Si(100)-(2×1), with one H on each dimer atom versus amorphous SiO2 with 4.1 OH per nm², initial uptake of (1,3-cyclohexadiene)(p-cymene)ruthenium with no inhibitor, precursor at 10 Pa; transition-state theory on rev-vdW-DF2//r2SCAN+rVV10 (no better than guessing on published processes) (remark: this method missed its lab check on sticking probabilities; first steps on ideal surfaces, not a film's selectivity; one patch of a glass that a learned potential made; the limits are for a further step that takes 1 s or no time; the slab has a lower form; this approach missed its lab check on selectivity; uptake on H-terminated Si is rough; uptake on SiO2 may be too low); log10 relative uptake rate (H-terminated Si vs. SiO2, 150 °C, lower limit): -11.0; log10 relative uptake rate (H-terminated Si vs. SiO2, 250 °C, lower limit): -8.8; log10 relative uptake rate (H-terminated Si vs. SiO2, 350 °C, lower limit): -7.1; upper limit on the base-10 logarithm of the ratio of precursor uptake rates on hydrogen-passivated silicon versus SiO2 at 150 °C: 0.6; upper limit on the base-10 logarithm of the ratio of precursor uptake rates on hydrogen-passivated silicon versus SiO2 at 250 °C: 3.3; upper limit on the base-10 logarithm of the ratio of precursor uptake rates on hydrogen-passivated silicon versus SiO2 at 350 °C: 4.4